Computed values

Formula	Case	Theory	Remark	Result
amorphous SiO2 with 4.1 OH groups/nm²	N atom (in a molecule with no bond to the surface; bonded to H and 2 C) of intact adsorbed pyrrole, coverage 0.69 per nm²	HSE06 ΔSCF on r2SCAN+rVV10 geometries	not checked against measurements; one small patch, and a learned potential made the glass; the surface is metastable, as it has a lower form	core-level N 1s binding-energy shift (relative to N bonded to H and 2 C in gaseous pyrrole) -0.11 eV
clean β-Si3N4(0001) surface	N atom (in C9H24HfN3; bonded to 2 C and Hf, and to Si of the surface; N-C 1.50 to 1.51 Å, N-Hf 2.21 Å, N-surface Si 1.96 Å) of the adsorbed product of the step Hf(NEtMe)4 → Hf(NEtMe)3* + NEtMe*, coverage 0.67 per nm²	HSE06 ΔSCF on r2SCAN+rVV10 geometries	not checked against measurements; the surface is metastable, as it has a lower form; the product may have lower forms	core-level N 1s binding-energy shift (relative to N bonded to 2 C and Hf in gaseous Hf(NEtMe)4) 3.12 eV